At the HSE06 with r2SCAN's spin-orbit shift level, a vertical BiOBr/WSi2N4 heterostructure of monolayers shows a calculated band gap of WSi2N4 of 2.73 eV and a calculated band gap of BiOBr of 3.08 eV.
According to HSE06 with r2SCAN's spin-orbit shift, a vertical CdI2/MoO3 heterostructure of monolayers (remark: unreliable, as it has next to no gap) has a calculated band gap of MoO3 of 3.04 eV and a calculated band gap of CdI2 of 3.12 eV.
At the HSE06 with r2SCAN's spin-orbit shift level, a vertical GaGeTe/GaSe heterostructure of monolayers shows a calculated band gap of GaSe of 2.98 eV and a calculated band gap of GaGeTe of 1.58 eV.
According to HSE06 with r2SCAN's spin-orbit shift, MoS2 on PtS2 has a calculated band gap of PtS2 of 2.62 eV and a calculated band gap of MoS2 of 2.07 eV.